Calculated properties

| formula | symmetry | system | theory | remark | result |
|---|---|---|---|---|---|
| uncoated TiN(100) substrate | - | ordered monolayer of the amine C10H6F17N (R-NH2 → RNH2*, R = 1H,1H,2H,2H-perfluorodecyl), grafting density 3.74 molecules/nm², 2 per simulation cell | BEEF-vdW on rev-vdW-DF2 geometries | not checked against measurements | monolayer formation energy per molecule from the uncoated substrate and the vapor (negative values favorable) -1.45 eV; work function of the bare surface 3.14 eV |
| Zn cluster of 3 atoms on β-Si$_{3}$N$_{4}$(10-10) carrying 4.5 NH$_{2}$/nm² and 4.5 NH/nm² | - | most stable horizontal arrangement | r²SCAN+rVV10 | - | shortest Zn-Zn distance in the cluster 2.54 Å; nearest-neighbor distance to a surface N atom 2.22 Å; net Bader charge of the cluster -0.01 e; μ$_{spin}$(cluster), Hirshfeld 0.0 μB; adhesion energy from a single-point free-cluster reference at the supported geometry (positive if bound) 1.06 eV |
| the reaction cyclo[C(CO)CHCHCHCH]* + O* → cyclo[C(CO)CCHCHCH]* + OH* on Pt(111) | - | - | rev-vdW-DF2 | not checked against measurements | surface reaction energy ΔE, each adsorbate in its own cell 0.68 eV |
| amorphous indium zinc oxide with an atomic In:Zn ratio of 1:5 | - | Zn atom (neighbours O at 1.92, 1.95 and 2.00 Å; H at 1.63 Å; nearest metal Zn at 2.64 Å; 1.63 Å from the defect) at interstitial H (charge -1; as H on metal; nearest metals Zn at 1.6 Å, Zn at 1.7 Å, Zn at 2.9 Å, Zn at 3.2 Å and Zn at 3.2 Å) | HSE06 on r²SCAN geometries | such values missed their lab check; a learned potential made the glass; usually not the lowest form at this charge; includes a lasting rearrangement of the glass | QCC C_Q for Zn-67 13.2 MHz; EFG asymmetry parameter η 0.85 |
| non-polar orthorhombic (Pbcn) ZrO2 with N on 3.12% of the anion sites and Cl on 3.12% of the anion sites | - | relaxed lattice, Zr$_{32}$O$_{60}$N$_{2}$Cl$_{2}$ simulation cell | GGA-PBEsol | not checked against measurements | energy relative to the polar o-phase (Pca2_1) 65.8 meV per formula unit |
| gaseous TaCl2(NMe2) | - | name: dichloro(dimethylamido)tantalum | binary-encounter-Bethe (BEB) theory on G0W0 levels//ωB97X-D3(BJ) | not checked against measurements; a ground state's spin is unsure; spin-contaminated | electron-impact ionisation rate coefficient for Maxwellian electrons at kT = 2 eV 1.7e-15 m³/s; electron-impact ionisation rate coefficient for Maxwellian electrons at kT = 3 eV 8.4e-15 m³/s; electron-impact ionisation rate coefficient for Maxwellian electrons at kT = 5 eV 3.9e-14 m³/s; electron-impact ionisation rate coefficient for Maxwellian electrons at kT = 10 eV 1.7e-13 m³/s |
| tetragonal (P42/nmc) phase of HfO$_{2}$ doped with Sc on 12.5% of cation sites, with 3.12% of the O sites vacant for charge compensation | - | Hf$_{28}$Sc$_{4}$O$_{62}$ SQS supercell, one configuration, matched to the polar phase's (001) plane at 0% biaxial strain, own lowest-energy orientation | r²SCAN+rVV10 | the tetragonal cell is distorted, and is tetragonal only on average | Bader charge of Sc (average) 2.12 e; Bader charge of Hf (average) 2.73 e; Bader charge of O (average) -1.37 e |
| a 2-atom Mg cluster on α-cristobalite SiO2(101) with 2.4 OSiMe3 and 2.4 OH per nm² | - | unreacted with the surface | GGA-PBEsol | the same calculation in r2SCAN+rVV10 missed its lab check; an atom lies within the surface | energy of the non-flat (heaped or upright) geometry referenced to the flat-lying geometry -0.03 eV |
| bixbyite In2O3 | Ia-3 | Ga on In's site next to N on O's site, in its lowest form at each charge | HSE | not checked against measurements | P$_{min}$ (q = -1, E$_{F}$ at VBM), lowest principal value of the elastic dipole tensor P$_{ij}$ (P > 0 for expansion) -6.1 eV; P$_{2}$ (principal elastic dipole components ordered P$_{1}$ ≤ P$_{2}$ ≤ P$_{3}$, positive = expansive), q = -1, E$_{F}$ = E$_{VBM}$ -5.4 eV; most positive principal value of the elastic dipole tensor for charge state -1, Fermi level pinned at the VBM (positive for an expansive defect) -4.0 eV |
| an extra Mo atom in amorphous SiO2 of ordinary density, built by bond switching | - | charge +3, Fermi level at mid-gap, mean over cells' lowest sites | r²SCAN+rVV10 on r²SCAN geometries | not checked against measurements; the glass is a bond-switching model | insertion energy relative to bulk Mo 8.15 eV; E$_{sol}$ (ref. free Mo atom) 2.16 eV |
| hexagonal NbSi$_{2}$ | P6$_{2}$22, hexagonal | migration of the Co interstitial | RPBE on r²SCAN geometries | - | magnetic moment of Co at the transition state 0.29 μB |
| a single Nb adatom at a B step (with a triangular microfacet) of Rh(111) | - | - | transition-state theory on r²SCAN+rVV10 with PBEsol's prefactor | this method missed its lab check on barriers; the adatom is metastable, as it's lower once it enters or rearranges the surface; the slab's magnetism may be an artefact | per-path rate constant for interlayer hopping down the step at 25 °C 24 s⁻¹; per-path rate constant for interlayer hopping down the step at 100 °C 3700 s⁻¹; per-path rate constant for interlayer hopping down the step at 250 °C 1.2e+06 s⁻¹; per-path rate constant for interlayer hopping down the step at 400 °C 2.8e+07 s⁻¹ |
| trigonal Te | P3121 | interstitial Cr | DD-RSH-CAM | an unsure finite-size correction; a lower state may be missing; spin-orbit coupling matters here, and is left out; less sure for a partly filled d or f shell; a charge may not be stable; this method missed its lab check | (+2/+1) CTL below the CBM 0.26 eV |
| InP | - | pair made of a P-on-In antisite and a Se dopant on a P site, charge +1, atom: Se with 3 In at 2.61 to 2.62 Å and 1 P at 3.12 Å, part of the defect | r²SCAN | - | Se Bader charge q (ground state) -0.74 e |
| HfO$_{2}$:Ba (Pca2₁, 6.25% cation-site substitution, 3.12% of O sites vacant for charge balance) | - | film orientation (111), biaxial strain -2%, alloy model: one Hf$_{30}$Ba$_{2}$O$_{62}$ SQS, domain state: single, tensor axes: 1 = long axis, 3 = P direction from the fluorite reference | r²SCAN+rVV10 | not checked against measurements | elastic constant C$_{44}$ 96 GPa; elastic constant C$_{55}$ 90 GPa; elastic constant C$_{66}$ 118 GPa |
| a free-standing (001) film of 6 cation layers cut from polar orthorhombic (Pca21) HfO2 | - | polar axis c, 1×2 cell, with 2 × (OH⁻ added on the positive face and H⁺ added on the negative face), doped with 1 Be for Hf and 1 O vacancy per 52 Å² cell, dopants in the outermost cation layer at the polarization's positive face | LDA on r²SCAN+rVV10 geometries | the same calculation in r2SCAN+rVV10 missed its lab check; includes a lasting rearrangement of the host; includes a rearrangement of a face with the dopants in the middle | energy change on moving Be from the film's middle to the site, negative if favorable -0.597 eV per Be |